Q: What does MACE-MPA-0 (machine-learned potential) give for Ta4CO2N (space group P4/mmm) (remark: doubtful: it relaxed to a cell whose proportions differ from the given one's by over 8%)?
A: The enthalpy of formation is -1.19 eV per atom.

Task: estimate the optB88-vdW result for rhombohedral La4In3 (space group R-3).
Answer: enthalpy of formation -0.44 eV per atom

Task: estimate the HSE06 result for tetragonal AgInGa5 (space group P4/mmm).
Answer: enthalpy of formation 0.07 eV per atom

Task: estimate the SCAN result for tetragonal Zr8C4O (space group P-4m2) (remark: doubtful: it includes the strain energy of another functional's geometry).
Answer: enthalpy of formation -1.12 eV per atom